Calculated properties

zinc-blende Si₀.₅Ge₀.₅, Ge-site B neighboring a Ge-site vacancy (BGe–VGe), chemically ordered alloy, total spin moment of 1 μ_B in the 0 charge state and 0 μ_B in the -1 charge state | HSE (remark: the same atoms are lower as another defect; the spin is unsure; a lower electronic state was found; such values missed their lab check) | effective vibrational quantum ħΩ at charge 0 along the generalized coordinate Q between charge states 0 and -1 15 meV | relaxation energy in charge state -1, from the equilibrium geometry of charge state 0 0.26 eV | mean number of phonons emitted (Huang–Rhys factor) on relaxing in charge state -1 from the charge 0 geometry 28 | effective vibrational quantum ħΩ at charge -1 along the generalized coordinate Q between charge states 0 and -1 9 meV | emission linewidth at 0 K for electron capture by the 0 charge state 0.10 eV
pristine (1̄11) facet of monoclinic-phase ZrO₂, ordered monolayer of the phosphonic acid C12H24F3O3P (R-PO(OH)2 → RPO3H* + H*, R = 12,12,12-trifluorododecyl, H* on a surface anion), packing density 4.51 molecules/nm², 2 per supercell | BEEF-vdW on rev-vdW-DF2 geometries (remark: this kind of calculation missed its lab check; such changes were mostly too negative; a proton has passed between the heads, so the equation gives their average form) | ΔΦ (vacuum level shift, no band bending) 0.92 eV
polar orthorhombic (Pca21) Hf0.5Zr0.5O2 with Ti on 12.5% of the cation sites, (111) film at 0% biaxial strain, one quasi-random Hf14Zr14Ti4O64 cell, uniform polarization reversal with the polar and spacer layers swapping roles | r²SCAN (remark: not checked against measurements; another path to the same state is lower) | polarization reversal barrier 32.9 meV per formula unit
Ru in P63/mmc, O-P pair (interstitial O and P on Ru's site), 96-site supercell, 1.66 Å apart, sharing no host neighbours, O beside 3 Ru | r²SCAN | off-center displacement of P 0.65 Å